Simulation summary

rev-vdW-DF2 gives SiH2I adsorbed at 4.8 CH3 nm⁻² precoverage on the Si-terminated tetragonal WSi2(112) surface (supercell area of 1.24 nm²) (remark: the surface itself rearranges) a shortest bond from adsorbate Si to surface W of 2.48 Å, a shortest bond from adsorbate Si to surface Si of 2.80 Å, a shortest bond from adsorbate H to surface Si of 1.76 Å, a longest Si-H bond length within the adsorbate of 1.60 Å and a Si-I bond length within the adsorbate of 2.60 Å.